First-principles data

- clean (0001) surface of cobalt, N atom (bonded to H and 2 C, and to Co of the surface) of intact adsorbed HNMe2, θ = 1.19 nm⁻²: r²SCAN ΔSCF on r²SCAN+rVV10 geometries (remark: its lab check passed, but had no case like this) N 1s binding energy (referenced to the Fermi level, calibrated to one measured line) 399.82 eV